DFT results

Q: What does r2SCAN+U give for a random alloy of La0.5Y0.5VO3 (P21/c)?
A: The average magnitude of the local V spin moment (atomic spheres) is 1.49 μ_B.

Task: estimate the r²SCAN result for a random alloy of Ga0.875Cu0.125N (P63mc).
Answer: average magnitude of the local Cu spin moment (atomic spheres) 0.56 μ_B and average magnitude of the local N spin moment (atomic spheres) 0.09 μ_B

Task: estimate the r²SCAN result for a random alloy of In1.5Gd0.5O3 (Ia-3).
Answer: average magnitude of the local Gd spin moment (atomic spheres) 6.83 μ_B

Q: What does r2SCAN+U give for a random alloy of LaTi0.375Y0.625O3 (Pnma)?
A: The average magnitude of the local Ti spin moment (atomic spheres) is 0.67 μ_B.

Q: What does r²SCAN give for a random alloy of Cu2Hg0.75Mn0.25GeS4 (Pmn21)?
A: The average magnitude of the local Mn spin moment (atomic spheres) is 4.19 μ_B.

Task: estimate the r2SCAN+U result for a random alloy of Sr3V0.75Ti1.25O7 (I4/mmm).
Answer: average magnitude of the local V spin moment (atomic spheres) 0.75 μ_B

Task: estimate the r²SCAN result for a random alloy of Ca2Ru0.5Sb1.5O7 (Fd-3m).
Answer: average magnitude of the local Ru spin moment (atomic spheres) 1.53 μ_B

Task: estimate the r²SCAN result for a random alloy of Zn0.375Cu0.625WO4 (P2/c) (remark: The cell didn't keep the structure that is given, since it was strained by 5%, so its values are those of a distorted form).
Answer: average magnitude of the local Cu spin moment (atomic spheres) 0.69 μ_B

Q: What does r2SCAN+rVV10 give for a random alloy of Pb0.867Rh0.133Se (Fm-3m) (remark: The cell didn't keep the structure that is given, since its atoms moved up to 1.2 Å from their sites, so its values are those of a distorted form)?
A: The average magnitude of the local Rh spin moment (atomic spheres) is 0.32 μ_B.

Task: estimate the r²SCAN result for a random alloy of Ta1.5Ru0.5O5 (C2/c).
Answer: average magnitude of the local Ru spin moment (atomic spheres) 1.23 μ_B

Q: What does r2SCAN+U give for a random alloy of Zn0.5Mn0.5V2O4 (I41/a)?
A: The average magnitude of the local Mn spin moment (atomic spheres) is 4.02 μ_B and the average magnitude of the local V spin moment (atomic spheres) is 1.50 μ_B.

Q: What does r2SCAN+U give for a random alloy of Mo0.25V0.75O2 (P42/mnm)?
A: The average magnitude of the local V spin moment (atomic spheres) is 1.00 μ_B, the average magnitude of the local Mo spin moment (atomic spheres) is 0.86 μ_B and the average magnitude of the local O spin moment (atomic spheres) is 0.06 μ_B.